Crystal & System & Theory & Remark & ¹⁷O C_Q [MHz] \\
\hline
amorphous InGaZnO4 of low density (4.75 g/cm³) & O atom (bonded to 2 In and 2 Zn; 3.41 Å from the defect) at an O vacancy (charge +2; the missing O was bonded to 3 In; nearest metals In at 2.2 Å, In at 2.3 Å, In at 2.6 Å, Ga at 3.3 Å and Zn at 3.7 Å) & HSE06 on r²SCAN geometries & such values missed their lab check; a learned potential made the glass; includes a lasting rearrangement of the glass & -3.48 \\